First-principles data

compound; space group; theory; remark; calculated direct band gap [eV]; measured
antifluorite Mg2Ge; Fm-3m; PBE; doubtful: the gap is so narrow that the bands may be crossed or inverted; 1.111; smallest direct gap 1.6 eV (fluorite, Γ15 to Γ1 transition, from optical spectra)